Al(CH3)3 adsorbed on Ru(10-15) precovered with 5.9 Al per nm², 1.35 nm² cell / r2SCAN+rVV10//rev-vdW-DF2 (remark: the same calculation in rev-vdW-DF2 missed its lab check on clean surfaces; an adsorbed state may be short-lived; it may split as it lands; the clean surface was searched harder than the layer) / adsorption energy penalty vs. the clean surface (positive = weaker binding) 0.80 eV